Calculated properties

formula & space group & case & theory & remark & result \\
\hline
cubic cesium neptunium bromide Cs₂NpBr₆ & #225 & chlorine incorporated on the bromine sublattice (Cl_Br), sublattice concentration 1/24 & HISS & not the ground state & cell spin magnetic moment 12 Bohr magnetons; max. atomic spin moment ms 2.938 Bohr magnetons \\
trigonal niobium(II) sulfide & #156 & - & r2SCAN+D3(BJ) & - & DOS near EF (about ±0.4 eV) 0.557 states/eV per atom \\
Y3PSb2 & Fmmm & - & CHGNet 0.3.0 (machine-learned potential) & - & bulk modulus K 51 GPa \\
NbZn2Ga & P4/mmm & neutral Nb-on-Ga antisite, 32-atom cell & HSE06 & - & DOS near EF (about ±0.4 eV) 0.225 states/eV per atom \\
La2ZnPtO6 & R-3 & (11-20) surface, 5.7 Å film & PBEsol & - & valence band maximum below the vacuum level 5.51 eV \\
tetragonal NiSO & #129 & - & r2SCAN & - & DOS near EF (about ±0.4 eV) 0.748 states/eV per atom \\
trigonal Zr₆CO₂ & #162 & - & LAK & - & DOS near EF (about ±0.4 eV) 0.719 states/eV per atom \\
tetragonal TaNb₆Pd intermetallic & #139 & neutral antisite niobium on the palladium sublattice (Nb_Pd), 32 atoms per supercell, pure elements as reference & BEEF-vdW & doubtful: it includes the strain energy of another functional's geometry & defect formation energy 0.11 eV \\
trigonal PtAg intermetallic & #164 & (0001)-oriented surface, thickness t = 9.5 Å & r2SCAN & - & computed energy gap 0.00 eV \\
orthorhombic ordered Si₀.₅Ge₀.₅ & #36 & antimony incorporated on the germanium sublattice (Sb_Ge) (next to 3 Ge and 1 Si), sublattice concentration 1/18 & r2SCAN & - & lattice parameter along the a axis 3.959 Å; lattice constant b 10.98 Å; lattice constant c 12.84 Å; average distance from the impurity site to the 4 nearest atoms 2.631 Å; lattice volume change on a per-atom basis 1.285 % \\
rock-salt lead monotelluride & - & tungsten incorporated on the lead sublattice (W_Pb), sublattice concentration 1/16 & r2SCAN & - & substitution energy E_sub 4.14 eV \\
Y2GeCl2 & R-3m & neutral Cl vacancy, 35-atom cell, from the pure elements & N12 & doubtful: it includes the strain energy of another functional's geometry & defect formation energy 3.73 eV \\
orthorhombic ZnCd₄STe₄(100) & #44 & thickness t = 8.9 Å & vdW-DF3-opt1 & doubtful: the cells may differ in a second way, such as a distortion that only some of them made, so their differences needn't come from the stated change & electron affinity 4.15 eV \\
orthorhombic Pd₈InGa₂ intermetallic & #71 & - & r2SCAN+SOC & - & computed energy gap 0.00 eV \\
Ta4FeZn & P4/mcc & (101) surface, 5.8 Å film & r2SCAN & - & electron work function 4.39 eV \\
rubidium nickel antimonide Rb₂NiSb₂ & - & (100) thin film, thickness ≈ 7 Å, indices referred to the ordered cell, Bi substituted for the outermost Sb & HSE06 & - & computed lowest direct band-gap energy E_dir 1.256 eV \\
tetragonal SrMg₃La₂ intermetallic & #123 & (110)-oriented surface, thickness t = 5.6 Å & HSE06 & doubtful & DOS near EF (about ±0.2 eV) 0.495 states/eV per atom \\
Sr6ZnBi2 & P-62m & (10-10) surface, 15.3 Å film & BEEF-vdW & doubtful: it includes the strain energy of another functional's geometry & surface formation energy 0.41 J m⁻² \\
tetragonal U₂Ni₂In intermetallic & #127 & (100)-oriented surface, thickness t = 3.7 Å & PBEsol & - & DOS near EF (about ±0.2 eV) 2.303 states/eV per atom; spin polarization near EF 46.42 %; max. atomic spin moment ms 1.303 Bohr magnetons \\
HfTiAl4 & F-43m & neutral Ti vacancy, 48-atom cell & HSEsol & - & DOS near EF (about ±0.4 eV) 0.279 states/eV per atom \\
Ti4AlGeN2 & P-6m2 & (11-20) surface, 7.4 Å film & HISS & - & DOS near EF (about ±0.2 eV) 0.349 states/eV per atom \\
tetragonal Al₂BAs₃(100) & #119 & thickness t = 9.4 Å & SCAN+rVV10 & - & electron affinity 4.88 eV \\
orthorhombic La₂STe₂(110) & #36 & thickness t = 8.7 Å & PBEsol & - & valence band maximum below the vacuum level 4.83 eV \\
ScSbO3 & R3m & - & r2SCAN & doubtful & mh* (harmonic average over directions) 1.752 m_0 \\
hexagonal scandium gallium aluminum nitride ScGaAlN₃ & #186 & oxygen incorporated on the nitrogen sublattice (O_N) (next to 3 Al and 1 Sc), sublattice concentration 1/18 & PBEsol & doubtful: the moment doesn't fit the electron count, so bands are partly filled on this k-mesh & cell spin magnetic moment 0.873 Bohr magnetons; max. atomic spin moment ms 0.086 Bohr magnetons \\
Y3IrCuNiAl3 & P-6 & - & AM05 & - & ΔEf -0.61 eV per atom \\
orthorhombic Bi₂CoSc₃Zr₂Hf & #38 & - & r2SCAN & - & DOS near EF (about ±0.4 eV) 0.795 states/eV per atom; enthalpy of mixing ΔH_mix from the Amm2 end members Hf₄Zr₂CoBi₂ and Zr₂Sc₄CoBi₂ 43.99 meV per atom \\
LiHAlPO5 & P-1 & neutral Al vacancy (site 2 of 2), 36-atom cell & rev-vdW-DF2 & - & cell spin magnetic moment 2.999 Bohr magnetons \\
rhombohedral W₄TaS₉Te & #160 & neutral vacancy on the tungsten sublattice (V_W) (site 1 of 4), cell size N_atoms = 45 & r2SCAN+rVV10 & - & DOS near EF (about ±0.4 eV) 0.167 states/eV per atom \\
Sn3As2S6 & P-3 & (10-11) surface, 4.4 Å film & HSE06 & - & computed lowest direct band-gap energy E_dir 1.391 eV \\
orthorhombic CoCuInBi intermetallic & #26 & (010)-oriented surface, thickness t = 11.0 Å & r2SCAN & doubtful: it includes the strain energy of another functional's geometry & surface formation energy 0.41 J m⁻² \\
tetragonal ZrPd₄Zn₅ intermetallic & #123 & neutral vacancy on the zirconium sublattice (V_Zr), cell size N_atoms = 40 & PBEsol & - & DOS near EF (about ±0.4 eV) 0.458 states/eV per atom \\